## Sr2MgP2 (Cmc21)
r2SCAN+rVV10 and r2SCAN results
remark: signs depend on the cell's orientation
piezoelectric coefficient d15: -0.3 pC/N
piezoelectric coefficient d24: -11.5 pC/N
piezoelectric coefficient d31: 0.5 pC/N
piezoelectric coefficient d32: -8.7 pC/N
piezoelectric coefficient d33: 9.8 pC/N

## AsOF (P21)
r2SCAN+rVV10 and r2SCAN results
remark: signs depend on the cell's orientation
piezoelectric coefficient d34: -11.7 pC/N
piezoelectric coefficient d36: 5.8 pC/N

## trigonal Na2PtF6 (P321)
DFT-r2SCAN results
remark: signs depend on the cell's orientation
piezoelectric coefficient d11: 1.5 pC/N
piezoelectric coefficient d14: -0.7 pC/N

## tetragonal Nb2Rh2GaSb (I-42d)
DFT-r2SCAN results
remark: signs depend on the cell's orientation
piezoelectric coefficient d14: 5.5 pC/N
piezoelectric coefficient d36: 6.0 pC/N